Simulation summary

We ran r2SCAN on the (10-11) surface plane of Mo3N2 [R-3m, No. 166] and found that its surface energy σ is 2.65 J/m².
We ran r²SCAN+rVV10 on the (001) surface plane of CuCd2InSe4 [Cm, No. 8] and found that its surface energy σ is 0.46 J/m².
We ran r2SCAN on the (10-14) surface of Fe3CoGa [R-3m] and found that its surface energy σ is 2.41 J/m².
When the (001) surface of Ca2AlTaO6 [P21/c] is calculated with r2SCAN, the surface energy σ is 1.47 J/m².
When the (111) surface of C15 ZrCo2 [Fd-3m] is calculated with r2SCAN, the surface energy σ is 2.43 J/m².
We ran r²SCAN+rVV10 on the (310) surface plane of Th2Ag [I4/mcm, No. 140] and found that its surface energy σ is 1.43 J/m².
We ran PBEsol on the (20-25) surface plane of HfNi6Si4 [R-3m, No. 166] (spin polarisation off) and found that its surface energy σ is 2.15 J/m².
When the (21-30) surface plane of Zr5Al3C [P6_3/mcm, No. 193] is calculated with r2SCAN, the surface energy σ is 1.86 J/m².
When the (111) surface of NiSi2 [Fm-3m] (no spin) is calculated with r2SCAN, the surface energy σ is 1.14 J/m².
We ran r²SCAN+rVV10 on the (11-1) surface plane of Rb3GeSe3 [C2/c, No. 15] (remark: may be polar) and found that its surface energy σ is 0.41 J/m².
When the (10-14) surface of SmThN2 [R-3m] is calculated with r2SCAN, the surface energy σ is 1.11 J/m².
We ran r²SCAN+rVV10 on the (110) surface plane of Ba4BiAsO [I4mm, No. 107] and found that its surface energy σ is 0.56 J/m².